Simulation summary

1. a shorted capacitor of polar (Pca21) ZrO2 (001) between B-ended ZrB2(0001) electrodes, 8 cation planes thick, AlB2-type ZrB2 strained to fit the film, abrupt single-domain model, polarization counted from cubic fluorite, at the interface that the polarization points toward: r²SCAN+rVV10 (remark: not checked against measurements; the film reconstructed here) areal density of O(film)–B(electrode) contacts 6.3 per nm², shortest distance from a film oxygen atom to an electrode boron atom 1.47 angstrom, average length of interfacial contacts between O atoms of the film and B atoms of the electrode 1.51 angstrom, areal density of Zr(film)–B(electrode) contacts 27.5 per nm², shortest distance from a film zirconium atom to an electrode boron atom 2.45 angstrom, average length of interfacial contacts between Zr atoms of the film and B atoms of the electrode 2.68 angstrom